Computed values

tetragonal MnCo₄Ni₃ (P4̄m2), uniaxial strain ε = -2% along [001] by MACE-MPA-0 (machine-learned potential) => energy relative to the unstrained cell 2.310 meV/atom, uniaxial stress, positive in tension -3.181 GPa
rhombohedral BiIn₃O₆ (R3), biaxial ε∥ = -1.2%, (112̄0) plane by DFT-PBE => energy relative to the unstrained cell 2.620 meV/atom, mean in-plane stress, positive in tension -2.285 GPa
rhombohedral ordered In₀.₈Ga₀.₂P₀.₆Sb₀.₄ (R3m), -4.5% (112̄0) biaxial strain, out-of-plane dimension fixed by DFT-PBEsol => energy relative to the unstrained cell 50.82 meV/atom, mean in-plane stress, positive in tension -7.037 GPa
hexagonal WSSe (P6̄m2), +2.4% (0001) biaxial strain, out-of-plane dimension fixed by GFN1-xTB (tight binding) => energy relative to the unstrained cell 13.74 meV/atom, mean in-plane stress, positive in tension 4.857 GPa
hexagonal Ga₃PAs₂ (P6₃mc), biaxial ε∥ = +1.6%, (101̄0) plane by GFN1-xTB (tight binding) => energy relative to the unstrained cell 4.454 meV/atom, mean in-plane stress, positive in tension 1.875 GPa
In2GaP3 (P3m1), +1.5% biaxial strain in the (0001) plane, other dimensions held by PET-OMat-S (machine-learned potential) => energy relative to the unstrained cell 5.025 meV/atom, mean in-plane stress, positive in tension 2.114 GPa
monoclinic Ga₂AlAs₂Sb (Cm), +0.75% [001]/[010] shear strain by PET-MAD-S 1.6 (machine-learned potential) => energy relative to the unstrained cell 0.126 meV/atom, shear stress 0.236 GPa
monoclinic Ag₁₁CuSn₄ (Pm), biaxial ε∥ = -1%, (001) plane by SevenNet-0 (machine-learned potential) => energy relative to the unstrained cell 0.656 meV/atom, mean in-plane stress, positive in tension -0.537 GPa
trigonal ScIn₄GaN₆ (P3m1), biaxial ε∥ = +1%, (0001) plane by SevenNet-0 (machine-learned potential) => energy relative to the unstrained cell 1.918 meV/atom, mean in-plane stress, positive in tension 1.999 GPa
MgZnAl4O8 (F-43m), +1.5% biaxial strain in the (001) plane by rigid-ion Morse (force field) => energy relative to the unstrained cell 2.701 meV/atom, mean in-plane stress, positive in tension 3.030 GPa
trigonal ordered In₀.₅Ga₀.₅Se₀.₅Te₀.₅ (P3m1), +3.6% [112̄0]/[11̄00] shear strain by PBE+D3(BJ) => energy relative to the unstrained cell 2.867 meV/atom, shear stress 0.863 GPa
rhombohedral BiCu₃S₃ (R3̄), biaxial ε∥ = +1.6%, (0001) plane by PET-OMAD-S+D3(BJ) (machine-learned potential) => energy relative to the unstrained cell 3.514 meV/atom, mean in-plane stress, positive in tension 2.032 GPa
orthorhombic ordered In₀.₇₅Al₀.₂₅P₀.₅As₀.₅ (Pmm2), biaxial ε∥ = +3%, (001) plane by PBE+D3(BJ) => energy relative to the unstrained cell 11.60 meV/atom, mean in-plane stress, positive in tension 2.384 GPa
monoclinic GeSi₂N₄ (P2₁/m), biaxial ε∥ = -1.6%, (001) plane by PET-MAD-S 1.6 (machine-learned potential) => energy relative to the unstrained cell 7.594 meV/atom, mean in-plane stress, positive in tension -7.079 GPa
tetragonal Hf₃NbO₈ (P4̄m2), +1.6% (110) biaxial strain, out-of-plane dimension fixed by PET-MAD-S 1.6 (machine-learned potential) => energy relative to the unstrained cell 7.823 meV/atom, mean in-plane stress, positive in tension 6.968 GPa
trigonal ordered MoSe₀.₅Te₁.₅ (P3m1), uniaxial strain ε = -1% along [0001] by DFT (LDA) => energy relative to the unstrained cell 0.538 meV/atom, uniaxial stress, positive in tension -0.577 GPa
Zn2SSe (P3m1), -1.5% biaxial strain in the (0001) plane by Stillinger-Weber (force field) => energy relative to the unstrained cell 4.303 meV/atom, mean in-plane stress, positive in tension -2.227 GPa
monoclinic Fe₉CoPt₂ (P2/m), +2.4% [001]/[010] shear strain by EAM (force field) => energy relative to the unstrained cell 2.169 meV/atom, shear stress 2.511 GPa
orthorhombic ordered Hf₀.₅Ti₀.₅Si (Pmc2₁), uniaxial strain ε = -1.2% along [100] by CHGNet 0.3.0 (machine-learned potential) => energy relative to the unstrained cell 0.362 meV/atom, uniaxial stress, positive in tension -0.740 GPa
trigonal GaAl₅P₃As₃ (P3m1), biaxial ε∥ = +1%, (0001) plane by GFN1-xTB (tight binding) => energy relative to the unstrained cell 1.883 meV/atom, mean in-plane stress, positive in tension 1.369 GPa
BN, isolated sheet, -2.4% uniaxial strain along the shortest lattice vector by DFT-r2SCAN => energy relative to the unstrained cell 14.72 meV/atom, uniaxial stress, positive in tension -7.371 N/m
hexagonal CuO (P6₃/mmc), biaxial ε∥ = +1%, (0001) plane by PBE+D3(BJ) => energy relative to the unstrained cell 3.570 meV/atom, mean in-plane stress, positive in tension 4.302 GPa
orthorhombic ordered Ta₀.₂₅Nb₀.₇₅As₀.₅P₀.₅ (Pmm2), biaxial ε∥ = -1.2%, (001) plane by DFT-r2SCAN => energy relative to the unstrained cell 5.663 meV/atom, mean in-plane stress, positive in tension -4.451 GPa
tetragonal Fe₄CoO₅ (I4/mmm), +4.5% [110]/[001] shear strain by MACE-MPA-0 (machine-learned potential) => energy relative to the unstrained cell 4.827 meV/atom, shear stress 3.191 GPa